Computed values

* a Si vacancy with added 3 H near the interface of nitrided SiO2 on 4H-SiC(11-20), 2.2 Å into the 4H-SiC from interface 1: HSE06 (remark: one site in one model; the defect moves or rebonds away from this site; includes a wider rearrangement of the stack; not checked against measurements) binding energy (positive if bound) relative to 3 free H atoms (charge +1 before and after) 10.62 eV, binding energy (positive if bound) relative to 3 free H atoms (charge 0 before and after) 11.85 eV, binding energy (positive if bound) relative to 3 free H atoms (Fermi level at mid-gap of 4H-SiC) 11.65 eV
* Ga vacancy with added 3 H near the interface of Si3N4 on the polar faces of Al0.25Ga0.75N, cation-polar (0001) Al0.25Ga0.75N/Si3N4 interface #1, site 3.2 Å into Al0.25Ga0.75N: r²SCAN (remark: one site in one model; the defect moves or rebonds away from this site; not checked against measurements) binding energy (positive if bound) relative to 3 free H atoms (Fermi level at the VBM of Al0.25Ga0.75N) 13.02 eV